First-principles data

r2SCAN+rVV10 gives Ag2CuGeTe4 in I-4 a λ at the reflectance dip of 550 nm and a R at the reflectance dip of 20 %. r2SCAN meta-GGA gives NiMgGe2 in P4/nmm a λ at the reflectance dip of 650 nm and a R at the reflectance dip of 52 %. r2SCAN meta-GGA predicts that InAg2Nd in Fm-3m has a λ at the reflectance dip of 420 nm and a R at the reflectance dip of 45 %. r2SCAN meta-GGA predicts that InPd9Ti2 in P4/mmm has a λ at the reflectance dip of 460 nm and a R at the reflectance dip of 61 %. r2SCAN meta-GGA predicts that CoCrMo in Imma has a λ at the reflectance dip of 470 nm and a R at the reflectance dip of 60 %. r2SCAN meta-GGA gives TaSnS2 in P-6m2 a λ at the reflectance dip of 490 nm and a R at the reflectance dip of 34 %. r2SCAN meta-GGA predicts that Ti2Mn3Fe in R-3m has a λ at the reflectance dip of 400 nm and a R at the reflectance dip of 47 %. r2SCAN meta-GGA predicts that MgHfNi2 in Fm-3m has a λ at the reflectance dip of 680 nm and a R at the reflectance dip of 36 %. r2SCAN meta-GGA gives GaCuTi4N2 in P-6m2 a λ at the reflectance dip of 600 nm and a R at the reflectance dip of 48 %. r2SCAN meta-GGA predicts that Al2Cu in Pnma has a λ at the reflectance dip of 570 nm and a R at the reflectance dip of 72 %. r2SCAN meta-GGA gives InAg4Sc in P6/mmm a λ at the reflectance dip of 530 nm and a R at the reflectance dip of 38 %. r2SCAN meta-GGA gives Ti5Ge2Sb2 in Cmce a λ at the reflectance dip of 580 nm and a R at the reflectance dip of 41 %. r2SCAN meta-GGA predicts that RuMgScY in P4mm has a λ at the reflectance dip of 660 nm and a R at the reflectance dip of 53 %. r2SCAN meta-GGA predicts that InNb4GeC2 in P-6m2 has a λ at the reflectance dip of 630 nm and a R at the reflectance dip of 47 %. r2SCAN meta-GGA gives SnAlBa in P-6m2 a λ at the reflectance dip of 480 nm and a R at the reflectance dip of 34 %. r2SCAN meta-GGA gives AlNi4La2P3 in P-4m2 a λ at the reflectance dip of 650 nm and a R at the reflectance dip of 41 %.